First-principles data

Calculations on monoclinic PtGe4STe4 (space group Cm, No. 8) with rVV10 yield a mean bond length between the Pt site and its 3 nearest neighbours of 2.574 Å.